Simulation summary

[HSE] Cl₆MnNa₂Sn [R3, #146]: total magnetic moment per atom = 0.50 μ_B/atom
[r²SCAN] BiSbSe₆Y₂ [Pm, #6]: cell volume per atom = 27.2 Å^3/atom
[N12] Be2Zn [Fd-3m]: lowest zone-center optical phonon frequency (negative if imaginary) = 239.4 cm^-1
[r²SCAN] AuBaPd₂ [R3̄m, #166]: room-temperature resistivity = 9.2 μΩ-cm
[HSE] NiSiSr [P4/nmm, #129]: bulk modulus B = 30 GPa
[BEEF-vdW] Ag₅AsBa₂SSe₅ [Cm, #8]: electron effective mass = 0.54 mₑ
[r²SCAN+rVV10] Mo3SSe3Te2 [P3m1]: calculated bandgap energy = 0.00 eV
[GGA-PBEsol] Au₂MgZn [P4/mmm, #123]: cell volume per atom = 16.2 Å^3/atom